Calculations on ZnAgMg [I4mm] with DFT-PBEsol yield a lowest optical phonon at the zone centre (negative if imaginary) of 131.4 cm⁻¹.
Calculations on GaSnCsF6 [P1] (under uniaxial strain of -3.6% in the [001] direction) with CAM-B3LYP (remark: doubtful: this method may have relaxed the cell to another structure than the given one) yield a lowest optical phonon at the zone centre (negative if imaginary) of 21.17 cm⁻¹.
Calculations on GaBNAs [P-6m2] with DFT (LDA) yield a lowest optical phonon at the zone centre (negative if imaginary) of -66.41 cm⁻¹.
With HSE06+D3, we obtain for Mg2H2O3 [P-3m1] (-1% uniaxial strain along [11-20]) a lowest optical phonon at the zone centre (negative if imaginary) of 150.1 cm⁻¹.
Calculations on Lu4Ir2AgAuC2 [I4/mmm] (+1.12% shear strain between [100] and [001]) with DFT-PBEsol yield a lowest optical phonon at the zone centre (negative if imaginary) of -34.38 cm⁻¹.
With HSEsol+SOC, we obtain for indium(I) selenide [P-3m1] (constrained to the In2Te lattice) a lowest optical phonon at the zone centre (negative if imaginary) of 61.46 cm⁻¹.
Calculations on Pd2Mg3Ca2 [C2/m] (+2% equibiaxial strain in (001)) with PET-OMat-S (machine-learned potential) yield a lowest optical phonon at the zone centre (negative if imaginary) of 72.11 cm⁻¹.
Calculations on MgScCuZn [F-43m] with PET-MAD-S 1.6 (machine-learned potential) yield a lowest optical phonon at the zone centre (negative if imaginary) of 97.48 cm⁻¹.